Simulation summary

Formula	System	Theory	Remark	¹⁷O quadrupolar coupling constant C_Q [MHz]
amorphous In-Ga oxide (In:Ga = 1:1)	O atom (bonded to 3 In and 1 Ga; to 2 In and 1 Ga without the defect; 2.97 Å from the defect) at an O vacancy holding two H (charge 0; as two H on metals; the missing O was bonded to 3 In and 1 Ga; nearest metals In at 1.9 Å, In at 2.1 Å, Ga at 2.4 Å, In at 2.5 Å and In at 3.9 Å)	HSE06 on r2SCAN geometries	such values missed their lab check; a learned potential made the glass	-3.01